Simulation summary

At the HSE06 level, In substituting for Al (In<sub>Al</sub>) in BaZn<sub>2</sub>AlSn [I4mm] (1 in 5) shows a ΔE<sub>sub</sub> of -0.23 eV.